First-principles data

SnSi4C5 (R3m) was studied in DFT-PBEsol, where its hole conductivity effective mass (directional harmonic mean) equals 0.607 m0.

CdHgZnTe3 (Cm) was studied in DFT (r2SCAN), where its hole conductivity effective mass (directional harmonic mean) equals 0.138 m0.

ScInO3 (R3c) was studied in WC, where its hole conductivity effective mass (directional harmonic mean) equals 1.745 m0.

Within revPBE+D3(BJ), NaP2BiSe6 (P21) (-0.5% biaxial strain in the (001) plane) is found to have a hole conductivity effective mass (directional harmonic mean) of 1.509 m0.

Ba2SrTi3O9 (Cmmm) (under biaxial strain of -1% in the (001) plane) was studied in DFT (r2SCAN) (remark: doubtful), where its hole conductivity effective mass (directional harmonic mean) equals 1.190 m0.

Within DFT (LDA), ScIn3O6 (R3) (-2% uniaxial strain along [11-20]) (remark: doubtful) is found to have a hole conductivity effective mass (directional harmonic mean) of 1.803 m0.

SnSi7C8 (Cm) (under biaxial strain of -0.5% in the (001) plane) was studied in DFT-PBEsol, where its hole conductivity effective mass (directional harmonic mean) equals 0.627 m0, its strain energy equals 0.928 meV atom⁻¹ and its direction-averaged in-plane stress σ_ip (positive for tension) equals -2.634 GPa.

Within DFT-PBEsol, SnSi3O8 (Pmmm) (ε_biax = +2% in the (001) plane, all other strains zero) is found to have a hole conductivity effective mass (directional harmonic mean) of 1.397 m0, a strain energy of 15.91 meV atom⁻¹ and a direction-averaged in-plane stress σ_ip (positive for tension) of 14.11 GPa.

Within WC, cubic BaTiO3 (Pm-3m) (+3% biaxial strain in the (001) plane) (remark: doubtful) is found to have a hole conductivity effective mass (directional harmonic mean) of 1.221 m0.

Within DFT-PBEsol, A-type scandium oxide is found to have a hole conductivity effective mass (directional harmonic mean) of 0.789 m0.

Within mBJ, KCuSeO6 (P312) (at 12 GPa) is found to have a hole conductivity effective mass (directional harmonic mean) of 3.810 m0.

Within DFT-PBE, yttrium orthoaluminate (Imma) is found to have a hole conductivity effective mass (directional harmonic mean) of 1.013 m0.

ZnGeO2 (P4/nmm) was studied in DFT (LDA), where its hole conductivity effective mass (directional harmonic mean) equals 0.923 m0.

Within DFT-PBE, Pb3Ti2SnO9 (Cm) is found to have a hole conductivity effective mass (directional harmonic mean) of 0.605 m0.

zinc blende hafnium carbide (uniaxial strain ∥ [001]: +3%, transverse dimensions constant) was studied in DFT-PBE (remark: doubtful), where its hole conductivity effective mass (directional harmonic mean) equals 0.776 m0.

In the lab, unstrained SiC (alpha, wurtzite, P63mc) shows a hole mass of 1 m_e (300 K). Within DFT-PBEsol, 51R-SiC (R3m) (+1.5% biaxial strain in the (0001) plane) is found to have a hole conductivity effective mass (directional harmonic mean) of 0.519 m0, a strain energy of 8.310 meV atom⁻¹ and a direction-averaged in-plane stress σ_ip (positive for tension) of 8.403 GPa.